First-principles data

Crystal & Symmetry & System & Functional & Result \\
\hline
molybdenum dinitride (MoN$_2$) & P6$_3$/mmc & vanadium dopant on a Mo site, 1 in 8 & PBEsol & unit-cell edge length a 2.874 angstrom; lattice constant c 7.680 angstrom; mean dopant-site bond length (CN = 6) 2.038 angstrom; change in average atomic volume -1.239 % \\
Co9 Ta2 Ti1 & Cmmm & - & PBE & unit-cell edge length a 5.110 angstrom; b-axis lattice constant 15.33 angstrom; lattice constant c 3.614 angstrom; mass density 11.03 g/cm³; mean nearest-neighbour distance 2.536 angstrom; mean separation ⟨d⟩ between tantalum and its 12 closest neighbors 2.562 angstrom \\
Cd3 S2 Se1 & I4/mmm & As dopant on a S site, 25% As & r2SCAN & unit-cell edge length a 3.938 angstrom; lattice constant c 16.72 angstrom; mean dopant-site bond length (CN = 6) 2.790 angstrom; change in average atomic volume 1.559 % \\
Mo1 Se4 W1 & P$\bar{6}$m2 & - & PBE+D3(BJ) & unit-cell edge length a 3.279 angstrom; lattice constant c 12.76 angstrom \\